Computed values

polar orthorhombic (Pca21) ZrO2 with Gd on 12.5% of the cation sites, Ti on 6.25% of the cation sites and compensating vacancies on 3.12% of the O sites, stress-free, one quasi-random Zr26Gd4Ti2O62 cell, lowest unconstrained path found for polarization reversal in 32 formula units by PBEsol (remark: not checked against measurements; the polar phase is strongly distorted) -> switching barrier 67.6 meV per formula unit
HfO₂:Sn (Pca2₁, Sn on 12.5% of cation sites), stress-free, one quasi-random Hf28Sn4O64 cell, uniform polarization reversal through the tetragonal structure by PBEsol (remark: not checked against measurements; the tetragonal structure is no minimum here, so the path may pass by others) -> switching barrier 70.3 meV per formula unit, energy of the reversed state relative to the start, with the dopants left in place 0.0 meV per formula unit, spontaneous polarization (half the charge switched along c) 51.0 μC/cm²
Mg-Si co-doped wurtzite AlN with 12.5% Mg and 12.5% Si on the cation sites, stress-free, one quasi-random Al36Mg6Si6N48 cell, uniform polarization reversal through the layered hexagonal structure by r2SCAN+rVV10 (remark: not checked against measurements) -> switching barrier 225.7 meV per formula unit, energy of the reversed state relative to the start, with the dopants left in place -1.1 meV per formula unit, spontaneous polarization (half the charge switched along c) 134.7 μC/cm²
wurtzite AlN with Hf on 18.8% of the cation sites and compensating vacancies on 6.25% of the cation sites, stress-free, one quasi-random Al36Hf9N48 cell, uniform polarization reversal through the layered hexagonal structure by LDA (remark: not checked against measurements) -> switching barrier 68.0 meV per formula unit, energy of the reversed state relative to the start, with the dopants left in place 11.4 meV per formula unit, spontaneous polarization (half the charge switched along c) 109.7 μC/cm²
polar orthorhombic (Pca21) ZrO2 with Y on 12.5% of the cation sites, Si on 6.25% of the cation sites and compensating vacancies on 3.12% of the O sites, stress-free, one quasi-random Zr26Y4Si2O62 cell, lowest unconstrained path found for polarization reversal in 32 formula units by r2SCAN+rVV10 (remark: not checked against measurements) -> switching barrier 73.7 meV per formula unit
polar o-Hf₀.₅Zr₀.₅O₂ with 6.25% of the cations replaced by Gd and 1.56% of the O sites left vacant as compensation, (111) film at 0% biaxial strain, one quasi-random Hf15Zr15Gd2O63 cell, uniform polarization reversal through the tetragonal structure by r2SCAN+rVV10 (remark: not checked against measurements) -> switching barrier 51.9 meV per formula unit, energy of the reversed state relative to the start, with the dopants left in place 22.1 meV per formula unit, spontaneous polarization (half the charge switched along c) 48.8 μC/cm², spontaneous polarization (normal to the film) 28.4 μC/cm²
ZrO₂:Si (Pca2₁, Si on 6.25% of cation sites), (001) film at -3% biaxial strain, one quasi-random Zr30Si2O64 cell, uniform polarization reversal through the tetragonal structure by LDA (remark: not checked against measurements; the tetragonal structure is distorted) -> switching barrier 51.5 meV per formula unit, energy of the reversed state relative to the start, with the dopants left in place 13.2 meV per formula unit, spontaneous polarization (half the charge switched along c) 58.6 μC/cm²
polar o-Hf₀.₅Zr₀.₅O₂ with 6.25% of the cations replaced by Cr and 1.56% of the O sites left vacant as compensation, stress-free, one quasi-random Hf15Zr15Cr2O63 cell, uniform polarization reversal with the polar and spacer layers swapping roles by r²SCAN (remark: not checked against measurements; another path to the same state is lower) -> switching barrier 61.1 meV per formula unit
polar o-HfO₂ with 9.38% of the cations replaced by Cd and 4.69% of the O sites left vacant as compensation, stress-free, one quasi-random Hf29Cd3O61 cell, uniform polarization reversal with oxygen crossing the cation planes, through Pbcm by LDA (remark: not checked against measurements; includes an atom's hop to another site) -> switching barrier 166.2 meV per formula unit, energy of the reversed state relative to the start, with the dopants left in place 24.8 meV per formula unit, spontaneous polarization (half the charge switched along c) 69.6 μC/cm²
polar o-ZrO₂ with 3.12% of the cations replaced by Sr and 1.56% of the O sites left vacant as compensation, (111) film at -1% biaxial strain, one quasi-random Zr31SrO63 cell, uniform polarization reversal with the polar and spacer layers swapping roles by LDA (remark: not checked against measurements) -> switching barrier 44.1 meV per formula unit, energy of the reversed state relative to the start, with the dopants left in place 29.1 meV per formula unit, spontaneous polarization (half the charge switched along c) 53.1 μC/cm²
polar orthorhombic (Pca21) HfO2 with Ba on 3.12% of the cation sites and compensating vacancies on 1.56% of the O sites, (111) film at -2% biaxial strain, one quasi-random Hf31BaO63 cell, uniform polarization reversal through the tetragonal structure by HSE06 on r2SCAN+rVV10 geometries (remark: not checked against measurements; the tetragonal structure is no minimum here, so the path may pass by others) -> switching barrier 69.8 meV per formula unit
wurtzite Al0.67Sc0.33N with Si on 12.5% of the cation sites and compensating vacancies on 4.17% of the cation sites, stress-free, one quasi-random Al24Sc16Si6N48 cell, lowest unconstrained path found for polarization reversal in 48 formula units by r2SCAN+rVV10 (remark: not checked against measurements) -> switching barrier 42.3 meV per formula unit